Computed values

At the r²SCAN level, Hf$_4$AlSn (#97) shows a volume per atom of 21.1 A^3/atom.